DFT-PBE run on CaZnFe4O8 [R3m], -1.5% uniaxial strain along [1-100] (remark: doubtful: the cells may differ in a second way, such as a distortion that only some of them made, so their differences needn't come from the stated change) finished: avg. NN distance rNN = 1.961 angstrom, distance from iron to the closest atom in its first coordination shell = 1.908 angstrom, distance from Fe to its farthest first-shell neighbor = 2.275 angstrom, avg. transverse strain εT = 0.625 %
DFT-PBEsol run on Pt3NiGe2Si2 [Pm], +1.5% shear strain between [010] and [100] finished: avg. NN distance rNN = 2.409 angstrom, distance from germanium to the closest atom in its first coordination shell = 2.421 angstrom, distance from Ge to its farthest first-shell neighbor = 2.830 angstrom
DFT-PBE run on ordered Ge0.5Si2.5N4 [Pm], -3.6% biaxial strain in the (001) plane, other dimensions held finished: avg. NN distance rNN = 1.713 angstrom, distance from germanium to the closest atom in its first coordination shell = 1.776 angstrom, distance from Ge to its farthest first-shell neighbor = 1.811 angstrom
DFT-PBE run on PbO, nanosheet, on the lattice of SnO finished: avg. NN distance rNN = 2.299 angstrom, thickness between the outermost atoms = 2.537 angstrom, Pb-site bond length averaged over the 4 nearest neighbours = 2.299 angstrom
DFT-PBEsol run on CdGeI6, sheet, -0.8% biaxial strain in its plane finished: avg. NN distance rNN = 2.777 angstrom, thickness between the outermost atoms = 3.285 angstrom, distance from iodine to the closest atom in its first coordination shell = 2.754 angstrom, distance from I to its farthest first-shell neighbor = 2.933 angstrom
rev-vdW-DF2 run on CuGeO2 [P4/nmm], on the lattice of SnGeO2 finished: avg. NN distance rNN = 1.962 angstrom, Cu-site bond length averaged over the 4 nearest neighbours = 1.907 angstrom
DFT-PBE run on HfSnSi2O8 [I-4m2], -3.6% biaxial strain in the (001) plane, other dimensions held finished: avg. NN distance rNN = 1.688 angstrom, distance from silicon to the closest atom in its first coordination shell = 1.614 angstrom, distance from Si to its farthest first-shell neighbor = 1.622 angstrom
DFT-PBEsol run on ScSbSe2Te, sheet finished: avg. NN distance rNN = 2.733 angstrom, thickness between the outermost atoms = 6.849 angstrom, a-axis length = 3.984 angstrom, b-axis lattice constant = 6.991 angstrom, Sc-site bond length averaged over the 6 nearest neighbours = 2.826 angstrom
DFT-PBEsol run on ordered Ga0.8Al0.2N [R3m], +3.38% shear strain between [1-100] and [0001] finished: avg. NN distance rNN = 1.925 angstrom, distance from aluminum to the closest atom in its first coordination shell = 1.889 angstrom, distance from Al to its farthest first-shell neighbor = 1.929 angstrom
DFT-PBEsol run on Ag2In2Bi [Cm], on the lattice of Ag2In2Sn finished: avg. NN distance rNN = 2.929 angstrom, Bi-site bond length averaged over the 12 nearest neighbours = 3.153 angstrom
DFT-PBEsol run on TaNbCN [R3m], +2% biaxial strain in the (0001) plane, other dimensions held finished: avg. NN distance rNN = 2.207 angstrom, distance from tantalum to the closest atom in its first coordination shell = 2.180 angstrom, distance from Ta to its farthest first-shell neighbor = 2.273 angstrom
DFT-PBE run on ordered Cd0.5Hg0.5Se0.5Te0.5 [Pmm2], -3% biaxial strain in the (001) plane, other dimensions held finished: avg. NN distance rNN = 2.693 angstrom, distance from tellurium to the closest atom in its first coordination shell = 2.782 angstrom, distance from Te to its farthest first-shell neighbor = 2.794 angstrom
DFT-r2SCAN run on HfZrTiN3 [Imm2], +1.6% uniaxial strain along [100], other dimensions held finished: avg. NN distance rNN = 2.221 angstrom, distance from zirconium to the closest atom in its first coordination shell = 2.233 angstrom, distance from Zr to its farthest first-shell neighbor = 2.311 angstrom
DFT-PBE run on TaWO5 [Pmma], on the lattice of RuWO5 finished: avg. NN distance rNN = 1.898 angstrom, Ta-site bond length averaged over the 6 nearest neighbours = 1.952 angstrom
DFT-PBEsol run on PbHg3SeTe3 [P4/mmm], on the lattice of CdHg3SeTe3 finished: avg. NN distance rNN = 2.959 angstrom, Pb-site bond length averaged over the 6 nearest neighbours = 2.966 angstrom
DFT-PBEsol run on W2Nb3 [Fmmm], +2% biaxial strain in the (001) plane, other dimensions held finished: avg. NN distance rNN = 2.765 angstrom, distance from tungsten to the closest atom in its first coordination shell = 2.703 angstrom, distance from W to its farthest first-shell neighbor = 3.268 angstrom